Calculated properties

Calculations on bond cleavage in SiH(CH3)3* to yield Si(CH3)3* and H* on Mo(110) with an acetylacetonate adlayer of 2.3 ligands nm⁻² (1.75 nm² cell, acac: acetylacetonate) with optB88-vdW//rev-vdW-DF2 (remark: the same calculation in rev-vdW-DF2 missed its lab check on clean surfaces' barriers; the layer has a lower arrangement that the search missed) yield an Ea from the adsorbed reactant of 0.65 eV and a transition-state energy relative to the gas-phase reactant of 0.06 eV.
With DD-PBE0 on HSE06 geometries, we obtain for Al on In's site next to N on O's site in bixbyite In2O3 (Ia-3) (charge 0, spin 1/2, on the In site with 6 O at a mean 2.18 Å, about C1 symmetry, nucleus: In with 5 O at 2.11 to 2.22 Å and 1 N at 2.47 Å, 2.47 Å from the atom with the most spin) (remark: the isotropic part lacks core polarization) an indium-115 isotropic HFC constant of -173 MHz and an axial component of the ¹¹⁵In hyperfine tensor, (A∥ − a_iso)/2 of 17.9 MHz.
Calculations on AlP (F-43m) with Zn on 3.12% of the Al sites (7.6×10²⁰ cm⁻³) (periodic array of neutral dopants, at the undoped r2SCAN lattice, no spin-orbit coupling) with LAK on r²SCAN geometries (remark: not checked against measurements) yield a Fermi level position below the valence band maximum of the undoped host at the same hole concentration with a jellium background of 0.128 eV.
Calculations on an iridium atom occupying a gallium lattice site in beta-Ga2O3 (C2/m) (octahedral Ga site, neutral, 1e20 defects/cm³) with PBEsol (partly with r²SCAN force constants) + T-matrix and Boltzmann transport (remark: the same calculation in r2SCAN missed its lab check) yield a mean phonon relaxation rate due to defect scattering at 1.5 THz of 2.2 ns⁻¹, a mean phonon relaxation rate due to defect scattering at 2 THz of 7.5 ns⁻¹, a mean phonon relaxation rate due to defect scattering at 3 THz of 20 ns⁻¹, a mean phonon relaxation rate due to defect scattering at 4 THz of 28 ns⁻¹ and a mean phonon relaxation rate due to defect scattering at 6 THz of 33 ns⁻¹.
Calculations on a Ga atom (neighbours O at 1.86, 1.94, 1.95 and 2.01 Å; H at 1.71 Å; nearest metal Zn at 2.87 Å; 1.71 Å from the defect) at an O vacancy holding one H (charge -1; as H on metal; the missing O was bonded to 2 In and 1 Ga; nearest metals Ga at 1.6 Å, In at 1.6 Å, In at 2.8 Å, Ga at 3.2 Å and Zn at 3.5 Å) in amorphous phase of In-Ga-Zn-O with 2:1:2 cation stoichiometry with HSE06 on r²SCAN geometries (remark: such values missed their lab check; a learned potential made the glass; it may ionize in a larger cell; metals trap two of the electrons, and in HSE06 such forms are almost never as stable as charge +1) yield a ⁷¹Ga quadrupole coupling constant (C_Q) of 20.2 MHz and an electric field gradient asymmetry parameter of 0.19.
Calculations on Al_2 on F-terminated TiN(111), F filling every site of the next N layer (lowest flat-lying form) with r²SCAN+rVV10 (remark: an idealized termination) yield a min. d(Al–Al), intracluster of 2.99 angstrom, a shortest bond length to surface F of 1.97 angstrom, a qB(cluster) of 1.08 e, a Hirshfeld net spin population N↑ − N↓ of the cluster of 0.8 μB and a cluster–substrate binding energy excluding the relaxation of the detached cluster (positive = bound) of 0.80 eV.
Calculations on a vanadium atom occupying an aluminum lattice site in aluminum nitride AlN (charge 0, spin 1, about C3v symmetry) with hybrid DFT (HSE06) yield a summed spin population Σρ(Al) of 0.06 electrons, a summed spin population Σρ(N) of 0.09 electrons and a summed spin population Σρ(V) of 1.85 electrons.
Calculations on a B1-SrO/B1-BaO (111) superlattice (2 and 2 cation planes in turn, stress-free, space group R-3m, pseudocubic axes a ≤ b ≤ c) with PBEsol on r²SCAN+rVV10 geometries (remark: not checked against measurements) yield a ⟨Z*aa⟩ of O of -2.62 e, an average Born effective charge of O along the b axis of -2.62 e and a mean cc component of the Born effective charge tensor of O of -2.62 e.
Calculations on the aqueous cleavage of the Si-O bond of Si(OH)2-O in the ring Si(OH)2O(SiH2O)4 (a cluster model of SiO2) by H2F3⁻ (3 further explicit waters, etchant at 1 mol/L, associative path) with ωB97M-V/SMD//B3LYP-D4 (remark: this method missed its lab check) yield a Gibbs energy of activation at 25 °C taken as the largest increase from the reactants or any preceding minimum of 36.4 kJ mol⁻¹, a lg(k/s⁻¹) per bond from Eyring theory at 25 °C and c(etchant) = 1 mol/L of 6.4 and a per-bond log_10(k_TST/L mol⁻¹ s⁻¹) at 25 °C in the dilute limit of 6.4.
Calculations on an additional Cl atom in a-TaC (in one cell, at the highest saddle of the easiest endless path, with nearby atoms Ta 2.36, Ta 2.39, Ta 2.44, C 2.50, C 2.50, Ta 2.86, Ta 2.97 Å away, without zero-point energy) with PBEsol on rescaled r²SCAN geometries (remark: not checked against measurements; a site's energy may be too low, if the glass itself settled; a most stable site has a host atom moved to another place, and a lower one may have been missed; an unconverged hop may be higher; for H in metallic glasses such barriers are mostly above the measured ones; a learned potential made the glass) yield an energy barrier to diffusion E_diff of 4.11 eV.
Calculations on the band of the bend of SiH bonded to Cl and two Ir (the higher in wavenumber of 2 such; one mode per cell) at the reacting site before the step SiH2Cl* → SiH2* + Cl* (earlier: SiH2Cl2 dissociates at its bond to Cl) on pristine Ir(111) slab (1.0 nm² cell) with r²SCAN+rVV10 (remark: such values missed their lab check in r2SCAN+rVV10; one H had left the Si atom beforehand, which the equation doesn't show) yield an ω_harm of 761 cm^-1 and a harmonic wavenumber with deuterium substituted for hydrogen of 554 cm^-1.
Calculations on potassium diffusion by exchange with a vacancy in tantalum carbide TaC (Fm-3m) (on Ta's site, paired with a vacancy of Ta, rich limits set by the pure elements or spontaneous vacancies, ignoring other compounds) with optB86b-vdW on r²SCAN geometries (remark: the same calculation in r2SCAN missed its lab check; diffusion in real samples may be far faster) yield a Q with thermal equilibrium vacancies (Ta-rich limit) of 8.55 eV and a Q with thermal equilibrium vacancies (C-rich limit) of 7.95 eV.
Calculations on the gas-phase reaction Ru(dmpd)2 + SiH(NH2)3 → RuH(dmpd) + Si(NH2)3(CH(C(CH2)(CH3))2) (second reactant: a molecular model of a hydride on nitride; surface modeled: silicon nitride; dmpd: 2,4-dimethylpentadienyl) with PW6B95-D3(BJ)//ωB97X-D3(BJ) (remark: not checked against measurements; the saddle lies below the separated products; another of the model's groups binds in the highest saddle, which may lie too low) yield a ΔH‡ (298 K, singlet path, vs. separated reactants) of 154.0 kJ mol⁻¹.
Calculations on a strontium atom occupying an aluminum lattice site in indium aluminum phosphide InAl3P4 (P-43m) (an ordered alloy) with hybrid DFT (HSE06) (remark: the host's gap may be too narrow; not checked against measurements) yield an acceptor ionization energy (0/-) of 0.65 eV and an acceptor level (0/-) below Ec of 1.76 eV.
Calculations on RhCl(CO)2 adsorbed on Al/Rh-terminated RhAl(110) precovered with 3.0 CH3CH(CH2)CH3 per nm² (1.01 nm² cell) with optB88-vdW//rev-vdW-DF2 (remark: the same calculation in rev-vdW-DF2 missed its lab check on clean surfaces) yield an adsorption energy, with more negative values meaning stronger binding of -3.16 eV.
With DFT (r2SCAN), we obtain for the gallium antimonide GaSb (F-43m) (in compression along [111], other stresses relaxed) a lowest normal-mode frequency of a small supercell at 12% compression strain (center-of-mass translations omitted, negative for an unstable mode) of 0.78 THz and a lowest normal-mode frequency of a small supercell at 14% compression strain (center-of-mass translations omitted, negative for an unstable mode) of 0.38 THz.